First-principles data

At the DFT (r2SCAN) level, TiMgBaSe4 (space group P4/nbm) shows an average volume per atom of 31.6 A^3/atom.